crystal; symmetry; system; method; remark; result
C2CaF6O6S2; R-3; -; r²SCAN+D4; -; calculated VBM–CBM gap 7.4 eV
Al3In2PdY3; P-62m; (10-10) surface plane, 6.2 Å slab; PBEsol; -; vacuum work function 3.5 eV
As2Pd7Zr; I4/mmm; W substitutional on Zr, substitution level 1/5; PBEsol; -; density of states within about 0.4 eV of the Fermi energy 0.495 states/eV per atom
PtSc6Se2; P-62m; -; LDA; -; calculated VBM–CBM gap 0.0 eV
Nb3Pt5Ta; Imm2; -; PBEsol; -; enthalpy of formation -0.5 eV per atom
HfNbTaTe6; Cm; -; r²SCAN+D3(BJ); -; enthalpy of formation -0.6 eV per atom
CaGaLiN2; P2_1/c; (010) surface plane, 6.9 Å slab; r²SCAN+D4; -; ionization potential (IP) 4.0 eV
VMoSi2Ge2; Aem2; -; PET-OMat-S (machine-learned potential); -; atomic volume 14 Å³/atom
NbSeTe; R3m; sheet, 3 layers; MS-B86bl; doubtful; vacuum work function 5.2 eV
Ba3Pd2Zn4; C2/m; (110) surface plane, 8.3 Å slab; HSE06; doubtful: it includes the strain energy of another functional's geometry; E_surf 0.6 J/m²
MoRu5; Amm2; -; r²SCAN; -; "cell parameter a 4.302 Å; b 2.725 Å; lattice constant c 14.15 Å"
Ti3Pt2NiGe3; P3m1; (11-20) surface, 4.1 Å film; N12-SX; -; ionization potential (IP) 4.2 eV
KNbO3; R-3; (11-20) surface, 10.9 Å film; r²SCAN; -; E_surf 0.5 J/m²
AcKSeTe; R3m; (11-20) surface plane, 9.3 Å slab; HSE06; -; ionization potential (IP) 4.9 eV
LiLuS2; R-3m; As substitutional on S, substitution level 1/14; TASK; -; "net spin magnetisation per cell 1 Bohr magnetons; highest spin magnetic moment among all atomic sites 0.358 Bohr magnetons"
GaIn5Pt10; P2/m; -; r²SCAN; -; "density 16.24 g/cm^3; avg. NN distance rNN 2.714 Å; cell parameter a 5.690 Å; b 4.126 Å; lattice constant c 11.30 Å; cell angle beta (conventional cell) 91.51 °"
1T-NbSe2; P-3m1; Sc substituting for Nb, 11.1% Sc; rev-vdW-DF2; -; density of states within about 0.4 eV of the Fermi energy 0.530 states/eV per atom
AuC2CuV4; P-6m2; -; PBEsol; -; softest optical mode frequency at q = 0 (negative if unstable) 71.08 cm^-1
Ga6La2Ni; Fm-3m; -; PBEsol; -; "ν (Hill average) 0.284; polycrystalline longitudinal sound velocity 4.448 km s⁻¹; S-wave velocity of the polycrystalline material 2.441 km s⁻¹; θD from the mean sound velocity 303.1 K"
AsB3NP; Cm; neutral B-on-As antisite defect, simulation box of 24 atoms; OFR2; -; density of states within about 0.4 eV of the Fermi energy 0.098 states/eV per atom
La4PSb5Y2; P-1; -; r²SCAN; -; enthalpy of formation -1.5 eV per atom
AuGa3Sc4; P4/mmm; Li substitutional on Au, substitution level 1/4; r²SCAN; -; substitutional energy 1.2 eV
PdRh2Ru; R-3m; (11-20) surface plane, 5.4 Å slab; PBEsol; -; E_surf 2.8 J/m²
C2TaZr; P3m1; neutral Zr vacancy defect (site 2 of 3), simulation box of 36 atoms; HSEsol+SOC; -; density of states within about 0.4 eV of the Fermi energy 0.223 states/eV per atom
GeSi2Ta3V3; P-6; -; PBEsol+SOC; -; net magnetization 0.3 μB per atom
As2CsInMg; C2/m; (010) surface plane, 8.8 Å slab; PBEsol; -; ionization potential (IP) 3.7 eV
HfSnSSe3; Pm; sheet, 1 layer; HSE06+D3(BJ); -; calculated VBM–CBM gap 0.5 eV
Co2FeNi; R3m; -; PBEsol; -; enthalpy of formation 0.0 eV per atom
AlCu2LaMg; I-4m2; (100) surface plane, 6.2 Å slab; r²SCAN+SOC; -; vacuum work function 3.5 eV
La5Pd2Al; Fmmm; Zn substituting for Al, 1 in 4; PBEsol; -; substitutional energy 0.3 eV
AlPd; -; (110) film, thickness: approx. 10 Å; r²SCAN; -; density of states within about 0.2 eV of the Fermi energy 0.410 states/eV per atom
Ag3Pt13; P-6m2; neutral Pt vacancy defect (next to 2 Ag and 10 Pt), simulation box of 48 atoms; r²SCAN; -; density of states within about 0.4 eV of the Fermi energy 1.012 states/eV per atom